compound, symmetry, case, method, remark, result, experimental value
AgCl (010) surface, #63, -, r2SCAN+rVV10, about 0.5 eV more on a face of like energy; the crystal distorts in a learned potential, semilocal ionisation energy 6.85 eV; semilocal electron affinity 5.33 eV, "AgCl (Fm-3m): ionisation energy 7.55 eV (UPS), electron affinity 3 eV"
SrAlTaO5 (100) surface, #15, against: GaN, r2SCAN meta-GGA, about 0.5 eV less on a face of like energy, semilocal ionisation energy 6.92 eV; semilocal electron affinity 2.45 eV, -
ZrCl2, P63/mmc, (0001) surface, r2SCAN+rVV10, -, semilocal ionisation energy 4.08 eV; semilocal electron affinity 3.14 eV, -
BaY2F8 (100) surface, #12, -, r2SCAN+rVV10, -, semilocal ionisation energy 9.02 eV; semilocal electron affinity 1.08 eV, -
Mg4MnO5 (310) surface, #87, against: CdTe, r2SCAN+rVV10, -, semilocal ionisation energy 3.01 eV; semilocal electron affinity 0.38 eV, -
chalcopyrite ZnGeAs2, I-42d, "(110) surface, against: TiO2", r2SCAN+rVV10, -, semilocal ionisation energy 5.05 eV; semilocal electron affinity 4.37 eV, "ZnGeAs2 (chalcopyrite, I-42d): electron affinity 4.2 eV"
K4Na14Ba9O18, C2/m, (001) surface, r2SCAN+rVV10, -, semilocal ionisation energy 1.71 eV; semilocal electron affinity -1.31 eV, -
NdGaO3, Pnma, "(121) surface, atoms: as cut, against: InP", r2SCAN meta-GGA, 4f levels left out, semilocal ionisation energy 8.11 eV; semilocal electron affinity 3.59 eV; barrier for electrons from InP without a hybrid 0.75 eV; barrier for holes from InP without a hybrid 2.74 eV; limiting barrier from InP without a hybrid 0.75 eV, -
Bi6NbO8Cl7 (001) surface, #11, -, r2SCAN+rVV10, -, semilocal ionisation energy 7.57 eV; semilocal electron affinity 5.64 eV, -
TlRe2O8 (001) surface, #2, -, r2SCAN+rVV10, -, semilocal ionisation energy 8.69 eV; semilocal electron affinity 6.19 eV, -
Al2HfO5 (110) surface, #63, against: GaAs, r2SCAN meta-GGA, a learned potential puts a cut that couldn't be used 0.23 J/m² lower; the crystal distorts in a learned potential, semilocal ionisation energy 6.65 eV; semilocal electron affinity 0.83 eV, -
NbO(AsO4), P4/n, (001) surface, r2SCAN+rVV10, -, semilocal ionisation energy 9.57 eV; semilocal electron affinity 6.01 eV, -
WSe2 (0001) surface, #194, -, r2SCAN+rVV10, -, semilocal ionisation energy 4.83 eV; semilocal electron affinity 3.96 eV, "ionisation energy 5.3 eV ((0001) face, photoemission); WSe2 (P63/mmc): electron affinity 4 eV (n-type)"
SrTeO3 (100) surface, #14, -, r2SCAN+rVV10, -, semilocal ionisation energy 5.69 eV; semilocal electron affinity 1.64 eV, -
W2PO8F (100) surface, #5, -, r2SCAN+rVV10, -, semilocal ionisation energy 8.59 eV; semilocal electron affinity 6.72 eV, -
MgMoO4 (0001) surface, #148, -, r2SCAN+rVV10, -, semilocal ionisation energy 9.21 eV; semilocal electron affinity 5.08 eV, -